## I41/amd YSi2(103)/Cmm2 V2MoO8(100) stack
r2SCAN+rVV10 results
shortest distance across: 1.64 Å
interface dipole: -2.01 eV

## P4/nmm ZrSiSe(001)/R-3m BaTiF6(10-10) stack
r2SCAN+rVV10 results
shortest distance across: 2.73 Å
interface dipole: 0.220 eV

## Pnma Ca2SiO4(010)/P-6c2 BaTiSi3O9(11-20) stack
r2SCAN+rVV10 results
shortest distance across: 1.64 Å
interface dipole: -2.27 eV

## P63/mmc Re(10-11) on P-3c1 Mg4Nb2O9(0001)
r2SCAN+rVV10 results
shortest distance across: 2.08 Å
interface dipole: 2.15 eV